{"formula": "MgCdHf2Ti2O10", "sg": "#8", "xc": "DD-RSH-CAM", "median optical transition energy [eV]": 11.02}